Simulation summary

crystal  symmetry  method  result
MoWCa2O6  C2/m, No. 12  r²SCAN+U  C46 -31.0 GPa
ZnAg2CaF8  P-1, No. 2  r2SCAN  C24 -2.1 GPa; C25 -5.0 GPa; C26 -11.3 GPa; C34 4.5 GPa; C35 -6.8 GPa; C36 -2.6 GPa
Mn3CrP6Te2O24  P1  r²SCAN+U  C44 32.9 GPa; C55 42.1 GPa; C66 26.9 GPa; C14 -0.9 GPa; C15 8.7 GPa; C16 0.9 GPa
La2Fe3CoSi4  P-4m2  r2SCAN  C11 194 GPa; C12 51.0 GPa; C13 67.1 GPa; C33 142 GPa; C44 75.4 GPa; C66 77.2 GPa